Simulation summary

According to DFT-r2SCAN, MgHg2Se3 (space group Cm, #8) has a compression modulus of 50 GPa. At the DFT-PBEsol level, FePtCu (space group Imm2, #44) shows a mean atomic volume of 12.8 Å3/atom. According to DFT-r2SCAN, MgYSc (space group P4/nmm, #129) has an electronic DOS in a window of about ±0.2 eV centered on the Fermi energy of 1.207 states/eV per atom. According to DFT-PBEsol, the (11-20) surface of KZnP (space group P-6m2) (6.0 Å film) has a conduction band minimum below the vacuum level of 2.80 eV. According to DFT-r2SCAN, Ag substituting for Mg (site 2 of 3) in Mg7Sb (space group P-6m2) (1 in 42) (remark: doubtful) has an electronic DOS in a window of about ±0.4 eV centered on the Fermi energy of 0.356 states/eV per atom. According to optB88-vdW, InGa2Te2Se (space group Cm) has a conduction-band effective mass of 0.19 m_e. At the rVV10 level, a 2D slab of MnSnS4 (space group P2/m, #10) (thickness of 2 layers) shows a mean distance to the closest neighbouring atom of 2.427 Å, a distance between the outermost atomic planes of 8.432 Å and a mean interlayer d-spacing of 5.580 Å. At the SG4 level, a substitutional Ge impurity at the C site (GeC) in Si5C (space group P-3m1, #164) (substitution level 1/6) shows an electronic DOS in a window of about ±0.4 eV centered on the Fermi energy of 0.127 states/eV per atom.